Computed values

monoclinic hafnium dioxide, Mo atom occupying a Hf lattice site (MoHf), q = +1, S = 1/2, approximately C1 symmetry by DD-PBE0 on HSE06 geometries => spin population summed over all Hf atoms 0.02 electrons, spin population summed over all Mo atoms 0.82 electrons, spin population summed over all O atoms 0.16 electrons
gas-phase bond fission of ReOF₂ yielding ReF₂ + O by ωB97M-V//ωB97X-D3(BJ) (remark: not checked against measurements) => dissociation energy at 0 K 6.78 eV
SiH3(NMe2) adsorbed on θ-TaN(0001), with a full layer of NH in the places of the next N, coverage 1.12 per nm², intact by vdW-DF2 (remark: not checked against measurements; an idealized termination) => adsorption energy E_ads (negative = exothermic) -0.47 eV
hydroxylated α-cristobalite SiO₂(101) (single silanols, 4.9 OH/nm²), band of the symmetric C-H stretch of CH3 bonded to O (3 modes per cell) at the reacting site after the step O-H* + Hf(OMe)4 → O-Hf(OMe)3* + MeOH, 1.6 nm² surface cell by r²SCAN+rVV10 (remark: the product may have lower forms) => average bond length for the stretching mode 1.095 Å, bond-projected interatomic force constant in Cartesian coordinates 29.1 eV/Å²
amorphous SiC:H dielectric whose H atomic fraction is 42% (represented by Si₄₀C₄₄H₆₀), reaction Si-H + HF → Si-F + H2 of one molecule with one Si-H bond, at one 1.51 Å bond picked as typical, with the attacked Si bonded to 1 H and 3 C, and the leaving H to 1 Si, before the molecule comes by r²SCAN+rVV10 (remark: the glass is a bond-switching model) => Bader charge on the attacked Si atom 2.76 e, Bader charge on the leaving H atom -0.67 e
single Zn-for-Si substitution in the terminating Si plane of Mo₃Si(110) by RPBE on rescaled rev-vdW-DF2 geometries (remark: the same calculation in rev-vdW-DF2 missed its lab check on pure metals) => Zn-for-Si substitution energy vs. solid zinc and silicon 1.08 eV, ΔE_seg (this site minus the equivalent site at 3.2 Å depth) -0.08 eV
anatase-type TiO₂–SnO₂ superlattice with (001) stacking, alternating 3 and 1 cation planes, zero stress by PBEsol (remark: not checked against measurements) => energy relative to 0.75 anatase TiO2 + 0.25 rutile SnO2 117.4 meV per formula unit
Si(110) with a monolayer of H (one on each outermost Si atom), etch step F2(g) → F (on a further H) + F (on the site's own Si), with the surface's Si-Si (the named bond) and Si-H parted, which frees HF (the first reaction of F2 near the Si-Si back bond of (*Si)(*SiH)2SiF), cell area 1.25 nm² by HSE06-D3(BJ)//r²SCAN+rVV10 (remark: not checked against measurements) => product energy relative to the separated reactants -5.93 eV
amorphous oxide of Ga and Zn in the atomic ratio 2:1, Ga atom (with a share of the trapped electrons; neighbours O at 1.86, 1.86 and 2.10 Å; nearest metal Ga at 2.38 Å; 2.36 Å from the defect) at interstitial H (charge -1; as a hydroxyl; nearest metals Ga at 2.4 Å, Ga at 2.4 Å, Ga at 2.5 Å, Ga at 2.5 Å and Ga at 2.6 Å) by r2SCAN (remark: such values missed their lab check; a learned potential made the glass; metals trap two of the electrons, and in HSE06 such forms are almost never as stable as charge +1) => ⁷¹Ga C_Q 34.1 MHz, EFG asymmetry parameter η 0.20
orthorhombic dinickel silicide in Pnma, vacancy-mediated Si self-diffusion jump, hop length 3.2 Å, hop vector (0.42, -0.5, -0.23) in units of the lattice vectors a, b, c by RPBE + a wind-force scattering model (remark: the same calculation in r2SCAN missed its lab check; its sign is often wrong in transition metals) => wind effective valence times resistivity, K, with the current parallel to the atomic jump (negative sign for a wind force along the electron flow) 45 uOhm cm
low-density a-InGaZnO₄ model with ρ = 5.53 g·cm⁻³, O atom (bonded to 3 In and 1 Zn; 2.51 Å from the defect) at interstitial H (charge -1; as H on metal; nearest metals In at 1.8 Å, In at 2.0 Å, In at 3.3 Å, Zn at 3.4 Å and Ga at 3.4 Å) by r2SCAN (remark: such values missed their lab check; a learned potential made the glass; usually not the lowest form at this charge) => C_Q(¹⁷O) 3.47 MHz, EFG asymmetry parameter η 0.56
germanium (100)-(2×1) surface with one OH group and one hydrogen atom per dimer and the groups lined up on one side of the row, band of the Mo-Cl stretch of Cl bonded to Mo (mixed with the skeletal bend at Mo bonded to Cl and three O; one mode per cell) at the reacting site after the step O-H* + MoO2Cl2 → O-MoO2Cl* + HCl, 1.3 nm² surface cell by r²SCAN+rVV10 (remark: not checked against measurements; this method's intensities are noisy on Si and Ge, and weak ones by twofold or more; the product may have lower forms) => IIR per cell (E ⊥ surface) 26 km/mol